First-principles data

rutile SnO2 [P42/mnm], Ti on Sn's site, charge +1, spin 1/2, about C2v symmetry, nucleus: Sn with 6 O at 2.05 to 2.09 Å, 4.83 Å from the atom with the most spin, mean of 4 alike by HSE06 (remark: the isotropic part lacks core polarization) -> principal ¹¹⁹Sn hyperfine value (smallest in size) 12.2 MHz, principal ¹¹⁹Sn hyperfine value (middle in size) 14.2 MHz, principal ¹¹⁹Sn hyperfine value (largest in size) 14.3 MHz